Computed values

compound	symmetry	system	functional	remark	result
RhCl(CO)2 adsorbed on Rh(211)	-	-	RPBE//rev-vdW-DF2	the same calculation in rev-vdW-DF2 missed its lab check on binding energies; some starts fell apart, so it may be short-lived	G_ads (harmonic), 10 Pa, 200 °C -1.29 eV; G_ads (harmonic), 10 Pa, 300 °C -1.02 eV; G_ads (harmonic), 10 Pa, 400 °C -0.75 eV
CHC adsorbed on O-precovered Mo(110) with 14.3 O atoms per nm²	-	lateral cell area: 1.12 nm²	rev-vdW-DF2	the surface itself rearranges; the layer rearranges into a higher form than its reference, and a lower one may exist; the search may have missed a lower arrangement of the layer	minimum adsorbate–surface C–Mo distance 2.02 Å; length of the C–C bond in the adsorbed state 1.30 Å; r(C–H) within the adsorbate 1.09 Å
removal of one oxygen atom from an isolated CrO2(OH)2 molecule to leave CrO(OH)2	-	-	B2GP-PLYP-D3(BJ)//ωB97X-D3(BJ)	not checked against measurements; the double hybrid and the other functionals disagree; spin-contaminated	0 K bond dissociation energy 6.02 eV
first intermediate in the aqueous cleavage of the Ge-Si bond of GeH(GeH3)(SiH3)-SiH3 (a cluster model of SiGe) by F⁻	-	3 further explicit waters, etchant at 1 mol/L, direct path with no adduct; at this point: with the bond broken and a new group on the center	B3LYP-D4/C-PCM	-	interatomic distance r(Ge-Si) for the bond to the departing group 3.515 Å; Ge–F bond distance (new bond) 1.883 Å; new bond–leaving group bond angle 162 deg
Ir(111)-(2×2)-O (θ = 1/4, fcc sites)	-	surface O atom (bonded to Ir, and to C of the adsorbate; 0.9 Å above the adsorbate-free surface's top heavy atom) beside intact adsorbed CF, θ = 0.98 nm⁻²	r²SCAN on r²SCAN+rVV10 geometries	at best metastable, as a reacted form is lower; a bond of the surface opens	ground-state QTAIM charge of O -1.11 e; atoms-in-molecules (AIM) charge on O with the core vacancy present and its charge counted -0.73 e
an isolated pair of neutral Pd and Os atoms	-	lowest electronic state found, relative to the separate atoms	scalar-relativistic CCSD(T)	not checked against measurements; lacks spin-orbit coupling, which matters here	interatomic potential at 1.1 Å 152.1 eV; interatomic potential at 1.2 Å 93.48 eV; interatomic potential at 1.3 Å 57.43 eV; interatomic potential at 1.4 Å 35.31 eV; interatomic potential at 1.5 Å 21.70 eV; interatomic potential at 1.6 Å 13.02 eV
the reaction CH2CNC* → CH2C* + CN* on Ru(0001)	-	-	rev-vdW-DF2	-	r(N···C) of the scissile bond in the transition structure 1.83 Å; ν_imag of the transition state (magnitude, slab frozen) 474 cm⁻¹; transition-state net Bader charge of the adsorbate -1.01 e; ZPE correction to Ea,fwd -0.06 eV
the gas-phase dissociative electron attachment e⁻ + BeBr2 → BeBr⁻ + Br	-	-	CCSD(T)//ωB97X-D3(BJ)	not checked against measurements	thermochemical reaction threshold ΔE(0 K) 3.50 eV
gaseous Ru(dmbd)(CO)3	-	name: tricarbonyl(2,3-dimethylbutadiene)ruthenium	ωB97M-V without VV10//ωB97X-D3(BJ)	-	permanent dipole moment 2.63 D
water attack that cleaves the Zr–N bond of the oxidized zirconium nitride surface model Zr(OH)3-NH2 in an aqueous medium	-	hydrolytic cleavage in neat water with 3 additional explicit waters	ωB97M-V/C-PCM//B3LYP-D4	this method missed its lab check; the metal has fewer neighbors than in many solids, so may react far more easily than its film; the metal may hold too few waters; ωB97M-V's barriers on metals are below measured ones	Gibbs free energy barrier at 25 °C (largest rise from the reactants or any preceding minimum) 54.3 kJ mol⁻¹; base-10 logarithm of the per-bond Eyring rate (s⁻¹) in neat water at 25 °C 3.3
bare tungsten(110)	-	tetrakis(dimethylamido)hafnium adsorbed on a full inhibitor layer of (diethylamino)trimethylsilane (bound by SiMe3(NEt2) → SiC7H18N* + ½ H2; 2.0 per nm²), 1.48 nm² periodic slab, gas held at 10 Pa	transition-state theory on r²SCAN+rVV10	not checked against measurements; with estimated vibrations	log10 of the equilibrium fractional coverage by the intact molecule at 250 °C, ignoring reactions -8.0
Σ49 (9-14)[11-2] symmetric tilt grain boundary in fcc Al	-	-	r²SCAN + Landauer transport	this method missed its lab check	areal resistance 0.374 fΩ m²; mean electron reflectance 34.7 %; area-normalized Landauer conductance 0.9279 ×10¹⁵ S/m²
amorphous In-Ga-Zn-O (In:Ga:Zn = 1:1:2)	-	Ga atom (bonded to 4 O at 1.80 to 1.86 Å), defect-free, melt-quenched sample 3	HSE06 on r²SCAN geometries	such values missed their lab check; a learned potential made the glass	⁷¹Ga quadrupolar coupling constant C_Q 12.0 MHz
a free-standing (001) film of 6 cation layers cut from polar orthorhombic (Pca21) ZrO2	-	polar axis c, with 1 × (F⁻ added on the positive face and O replaced by F on the negative face) per 27 Å² cell	HSE06 on r²SCAN+rVV10 geometries	not checked against measurements; rough, as the bare film leaves this phase	reaction energy ΔEr of the bare film with HF, releasing H2O, per pair of charges placed on the faces (negative if exothermic) -1.707 eV
Si2N2O	Cmc2_1	vacancy–O defect pair (V_N–O_N), charge +1, spin 1/2, about C1 symmetry, nucleus: Si with 1 O at 1.62 Å and 3 N at 1.71 to 1.73 Å, 3.0 Å from the atom with the most spin	DFT-HSE06	this charge is never the stable one; the isotropic part lacks core polarization	isotropic ²⁹Si hyperfine parameter A_iso -19.3 MHz; axial spin-dipolar term b of the ²⁹Si A-tensor (A∥ = a_iso + 2b) -1.60 MHz
gas-phase silylation MoCp(CO)2(NO) + SiH4 → Mo(SiH3)(CO)2(NO) + CpH	-	-	ωB97X-D3(BJ)	-	entropy change of the reaction at 298 K and 1 bar 40.7 J/(mol K); ZPE contribution to the enthalpy of reaction 0.8 kJ mol⁻¹
reaction Cu(hfac)(vtms)* → Cu(hfac)* + vtms* on Al-terminated θ-CuAl2(001)	-	hfac: hexafluoroacetylacetonate, vtms: vinyltrimethylsilane, SiC5H12	harmonic transition-state theory on RPBE//rev-vdW-DF2	it probably has a faster way to split; only an estimate, as no saddle converged	log10(k1/s⁻¹), forward step, T = 200 °C 4.0; log10(k1/s⁻¹), forward step, T = 300 °C 5.8; log10(k1/s⁻¹), forward step, T = 400 °C 7.0; lg(k_rev/s⁻¹) at 300 °C, site-normalised, unit coverages -1.5; log10 of the reactive sticking coefficient at 300 °C -3.0
clean (111) surface of copper	-	N atom (bonded to 2 H and N, and to Cu of the surface) of intact adsorbed Me2NNH2, θ = 1.14 nm⁻²	r²SCAN ΔSCF on r²SCAN+rVV10 geometries	not checked against measurements	core-level N 1s binding-energy shift (relative to N bonded to 2 H and N in gaseous Me2NNH2, after adding the adsorbate-free surface's work function) 0.12 eV; initial-state part of the N 1s shift (relative to N bonded to 2 H and N in gaseous Me2NNH2, after adding the adsorbate-free surface's work function) 3.10 eV; final-state (screening) part of the N 1s shift (relative to N bonded to 2 H and N in gaseous Me2NNH2, after adding the adsorbate-free surface's work function) -2.98 eV
AlB2-type ScB2	-	-	optB88-vdW//rev-vdW-DF2	not checked against measurements	ΔfH at T = 298 K within the harmonic approximation -0.896 eV/atom
amorphous In-Ga-Zn oxide (In:Ga:Zn = 1:1:4)	-	In atom (neighbours O at 2.01, 2.08, 2.10 and 2.24 Å; nearest metal Zn at 3.12 Å; 2.66 Å from the defect) at an O vacancy (charge +2; the missing O was bonded to 1 In, 1 Ga and 2 Zn; nearest metals Ga at 2.0 Å, Zn at 2.1 Å, Zn at 2.6 Å, In at 2.7 Å and Zn at 3.2 Å)	HSE06 on r²SCAN geometries	such values missed their lab check, which had only other elements; a learned potential made the glass; includes a lasting rearrangement of the glass; the sign means little, as η is near 1	C_Q (e²qQ/h) of ¹¹⁵In -350 MHz; electric-field-gradient (EFG) asymmetry η 0.97
the reaction SiHBr* → SiBr* + H* on Si-terminated tetragonal MoSi2(112)	-	-	optB88-vdW//rev-vdW-DF2	the same calculation in rev-vdW-DF2 missed its lab check; the barrier may be too low, as DFT didn't follow the whole path	Ea from the adsorbed reactant 0.64 eV
initially clean GaN(10-10) with 4.1 adsorbed HF molecules per nm²	-	removal of one surface atom as GaF3(g), A = 0.99 nm² per surface cell	HSE06//r²SCAN+rVV10	not checked against measurements; an upper bound	removal energy at the easiest site found, with any ligands taken from the surface 6.38 eV
amorphous Al2O3 with 7.2 OH per nm², carrying the product of O-H* + WCl5 → O-WCl4* + HCl	-	reaction WCl4* + H2 → WHCl3* + HCl, 1.11 nm² cell, gas at 10 Pa	transition-state theory on ωB97M-V//r²SCAN+rVV10	not checked against measurements; one patch of a glass that a learned potential made; the precursor's own reaction is doubtful; the slab has a lower form	Arrhenius activation energy of the reaction from the adsorbed state at 250 °C 1.20 eV; log10(k/s⁻¹) from the adsorbed state at 250 °C 0.2; log10 of the rate constant of the reverse reaction in s⁻¹ at 250 °C 5.0; Ea for desorption of the gaseous product (Arrhenius, 250 °C) 0.36 eV; log10(k_des/s⁻¹) of the gaseous product at 250 °C 11.8; log10 of the reaction probability per surface collision at 250 °C -14.2
clean (110) surface of RuAl	-	surface Al atom (bonded to 6 Ru and 3 Al, and to O of the adsorbate; 0.1 Å above the adsorbate-free surface's top heavy atom) beside intact adsorbed EtCOOH, θ = 1.00 nm⁻²	r²SCAN+rVV10	-	smallest bond length d(Al–Ru) 2.52 Å; maximum Al–Ru bond length 2.68 Å; shortest Al–Al bond length 2.95 Å; maximum Al–Al bond length 3.02 Å; Al(surface)-O(adsorbate) bond distance 1.93 Å
alpha-quartz SiO2	-	H–B defect pair (H_i–B_Si), charge -1, spin 1/2, about C1 symmetry, nucleus: O with 2 Si at 1.60 to 1.61 Å, 2.38 Å from the atom with the most spin	DFT-HSE06	this charge is never the stable one	integrated p spin density inside the atomic PAW sphere 0.014 electrons
SiC	P6_3mc	30° basal-plane Shockley partial, 4H polytype, Burgers vector 1/3⟨1-100⟩, line along ⟨11-20⟩, glide plane (0001), core structure: glide set, with its core atoms paired along the line, dipole array with cores 17 Å apart	DFT-r2SCAN	not checked against measurements	shortest Si-C bond length at the C core 1.81 Å; largest Si–C bond distance at the C core 1.98 Å; d_C-C (C core) 1.74 Å
formation of the Ir(O)H⁺/H⁻ ion pair in electron collisions with free Ir(O)H2 molecules	-	-	ωB97M-V//ωB97X-D3(BJ)	not checked against measurements	thermochemical reaction threshold ΔE(0 K) 11.53 eV
[WO2(C2HO4)(C2H2O4)(OH)(H2O)] (solvent: water)	-	distorted octahedral, singlet, ligand bound by 2 carboxyl O, protonated at carboxyl O ×3; ligand, in any protonation state: oxalate	B3LYP-D4/C-PCM with no outer waters	-	shortest W–O bond distance to the ligand's carboxyl O 2.054 Å; length of the longest tungsten–carboxyl oxygen bond 2.382 Å; shortest bond length from W to oxo 1.718 Å; longest bond length from W to oxo 1.754 Å; W–O(hydroxide) bond distance 1.895 Å; length of the W–O(aqua) bond 2.225 Å
atomic H adsorbed on Ni/Si-terminated NiSi(111) precovered with 2.6 Si per nm²	-	1.16 nm² cell	rev-vdW-DF2	this method missed its lab check on clean surfaces	E_f [reference species: H2(g)] -0.34 eV; change in E_ads with respect to the pristine surface (positive = less strongly bound) 0.26 eV
appearance of H⁺ from gaseous SnH3Cl under electron impact (co-products: SnH2Cl + 2 e⁻)	-	-	PBE0-D3(BJ)//ωB97X-D3(BJ)	not checked against measurements	thermochemical reaction threshold ΔE(0 K) 16.66 eV
gas-phase reaction [RuCp(CO)2]2 → 2 RuCp(CO)2	-	-	a collision-limit estimate on ωB97M(2)//PBE0-D3(BJ)	not checked against measurements	common logarithm of an upper bound on the high-pressure-limit rate constant in s⁻¹ at 200 °C -6.3; common logarithm of an upper bound on the high-pressure-limit rate constant in s⁻¹ at 300 °C -1.6; common logarithm of an upper bound on the high-pressure-limit rate constant in s⁻¹ at 400 °C 1.7
amorphous In-Ga-Zn-O (In:Ga:Zn = 1:3:6)	-	O atom (bonded to 1 Ga and 2 Zn; 1.92 Å from the defect) at interstitial H (charge -1; as a hydroxyl; nearest metals Zn at 2.4 Å, Zn at 2.5 Å, Ga at 2.8 Å, Ga at 2.9 Å and Zn at 2.9 Å)	LAK on r²SCAN geometries	such values missed their lab check; a learned potential made the glass; it may ionize in a larger cell; metals trap two of the electrons, and in HSE06 such forms are almost never as stable as charge +1	¹⁷O quadrupole coupling C_Q (eQV_zz/h) 3.61 MHz